Computed values

[r²SCAN ΔSCF] monoclinic ZrO2, Be_Zr, charge -2, atom: Zr with 7 O at 2.03 to 2.32 Å and 1 Be at 2.63 Å, 2.6 Å from the defect (remark: such values missed their lab check, which had only other elements): Zr 3d XPS chemical shift relative to the defect-free host = -0.32 eV, initial-state Zr 3d binding-energy shift with respect to the pristine crystal = -0.31 eV, final-state contribution to the Zr 3d core-level shift relative to the perfect crystal = -0.01 eV